| Compound | Space group | Theory | Remark | Result |
|---|---|---|---|---|
| CuGaC4PN3 | R3m | r2SCAN | doubtful | reciprocal of the direction-averaged inverse hole effective mass 3.216 m_0 |
| Pb2ZnSSe2 | P3m1 | r2SCAN | - | reciprocal of the direction-averaged inverse hole effective mass 0.920 m_0 |
| CsNaO | P4/nmm | TPSS | doubtful | reciprocal of the direction-averaged inverse hole effective mass 1.452 m_0 |
| NaAgGa2Te4 | I-4 | r2SCAN | - | reciprocal of the direction-averaged inverse hole effective mass 0.305 m_0; maximum zone-centre phonon frequency ω_max of the modelled cell 205.6 cm-1 |
| Ca3HgF8 | Pm-3m | r2SCAN | - | reciprocal of the direction-averaged inverse hole effective mass 2.336 m_0; maximum zone-centre phonon frequency ω_max of the modelled cell 400.3 cm-1; energy of mixing ΔE_mix (reference states: CaF2 and HgF2, both in space group Fm-3m) 1.718 meV per atom |
| InGa4As4P | Imm2 | LDA | - | reciprocal of the direction-averaged inverse hole effective mass 0.075 m_0 |
| MgPb3S2Se2 | R-3m | r2SCAN | - | reciprocal of the direction-averaged inverse hole effective mass 0.214 m_0 |
| CaZrO3 | R-3c | HLE17 | doubtful | reciprocal of the direction-averaged inverse hole effective mass 0.919 m_0 |
| Ba2Mg3CdSb4 | C222 | r2SCAN | - | reciprocal of the direction-averaged inverse hole effective mass 0.298 m_0; maximum zone-centre phonon frequency ω_max of the modelled cell 286.6 cm-1; energy of mixing ΔE_mix (reference states: BaMg2Sb2 and BaCd2Sb2, both in space group I4/mmm) -4.546 meV per atom |
| SnZnSe2 | Cm | WC | - | reciprocal of the direction-averaged inverse hole effective mass 0.416 m_0 |
| Nb2O2I3Br | P1 | r2SCAN+D3(BJ) | doubtful | reciprocal of the direction-averaged inverse hole effective mass 2.663 m_0 |
| AcScSO6 | P312 | mTASK | - | reciprocal of the direction-averaged inverse hole effective mass 1.153 m_0 |
| BaScF5 | P4/mmm | r2SCAN | doubtful | reciprocal of the direction-averaged inverse hole effective mass 2.075 m_0 |
| RbAgCl2 | P4/nmm | r2SCAN | doubtful | reciprocal of the direction-averaged inverse hole effective mass 1.690 m_0 |
| LuTaS4 | C2/c | PBEsol | doubtful: the gap is so narrow that the bands may be inverted | reciprocal of the direction-averaged inverse hole effective mass 0.337 m_0 |
| CaNbOsGa | F-43m | MN15-L | doubtful | reciprocal of the direction-averaged inverse hole effective mass 0.770 m_0 |
| SrBiSbSnO6 | R3 | PBEsol | doubtful | reciprocal of the direction-averaged inverse hole effective mass 3.320 m_0 |
| Li3TaS4 | P-43m | r2SCAN | - | reciprocal of the direction-averaged inverse hole effective mass 2.031 m_0 |
| NaGaSeTe | I212121 | r2SCAN | - | reciprocal of the direction-averaged inverse hole effective mass 0.464 m_0; arithmetic mean of the Voigt and Reuss shear moduli 9.34 GPa; Young's modulus (Voigt–Reuss–Hill average) 25.02 GPa; νH 0.340; polycrystalline longitudinal elastic wave velocity vl 3.035 km s⁻¹ |
| Li2SiF6 | P-31m | PBEsol | doubtful | reciprocal of the direction-averaged inverse hole effective mass 6.368 m_0 |
| K2Li2SeTe | P4mm | PBEsol | - | reciprocal of the direction-averaged inverse hole effective mass 0.853 m_0; arithmetic mean of the Voigt and Reuss shear moduli 14.46 GPa; Young's modulus (Voigt–Reuss–Hill average) 36.05 GPa; C11 47.36 GPa; C12 8.93 GPa |
| PbZnSe2 | R3m | r2SCAN+rVV10 | - | reciprocal of the direction-averaged inverse hole effective mass 0.680 m_0 |
| SrCa5O6 | C2/m | r2SCAN | - | reciprocal of the direction-averaged inverse hole effective mass 0.887 m_0 |
| InAl2Se3 | C2/m | MGGAC | - | reciprocal of the direction-averaged inverse hole effective mass 1.175 m_0 |